Task: estimate the vdW-DF-C09 result for the (11-20) surface of Co3Ni (R-3m) (3.7 Å film) (remark: doubtful: it includes the strain energy of another functional's geometry).
Answer: surface energy σ 3.30 J m-2

Task: estimate the PET-OMat-S (machine-learned potential) result for the (110) surface of WCo3Al2 (P4/mmm) (5.8 Å film).
Answer: surface energy σ 2.49 J m-2